Simulation summary

MACE-MPA-0 (machine-learned potential) predicts that MgCd$_{2}$S$_{2}$Se in #156 (-2.4% biaxial strain in the (11-20) plane, other dimensions held) (remark: without LO-TO splitting) has a maximum zone-center phonon frequency (no LO-TO splitting) of 346 cm-1.
revTPSS gives NiAs-type PtBi in #194 a formation energy per atom of -0.23 eV/atom.
PBE+D4 predicts that Ag$_{3}$IBr$_{2}$ in #164 has a volume per atom of 24.8 A^3/atom.
DFT-PBE predicts that MnFeOS in #6 has a formation energy per atom of -0.77 eV/atom.
PW91 predicts that TiCr$_{2}$MoN$_{4}$ in #25 (remark: doubtful: the smearing may have much effect on the result) has a total magnetic moment per atom of 0.00 Bohr magnetons per atom.
DFT-PBE gives SrSc$_{2}$PbO$_{6}$ in #155 a volume per atom of 13.6 A^3/atom.
LAK gives SnSiO4 in C2 a hole conductivity effective mass (directional harmonic mean) of 2.099 m_0.
DFT-PBEsol gives Cd3PBi in Cmme (at 0.5 GPa) a distance from Bi to its farthest first-shell neighbor of 3.287 Å and a relative volume variation of -1.048 %.